DFT results

compound  symmetry  system  method  result
GdCoSi<sub>3</sub>  I4mm  -  PBEsol+DMFT  largest screened d-shell local moment in the paramagnetic phase 0.000 Bohr magnetons; largest unscreened (instantaneous) d-shell local moment 1.310 Bohr magnetons; quasiparticle mass renormalisation 1.074
CoAlCl<sub>6</sub>  -  nanosheet  DFT (LDA)  EA 5.8 eV
Ga4BP5  R3m  -  PBEsol+D3  computed largest spacing between adjacent energy levels near the Fermi level 0.793 eV; computed energy gap between occupied and unoccupied states 0.793 eV
CaY<sub>3</sub>  P-6m2  Sr incorporated on the Y sublattice (next to 12 Y), 1 in 27  hybrid DFT (HSE06)  DOS within ~0.4 eV of E<sub>F</sub> 1.319 states/eV per atom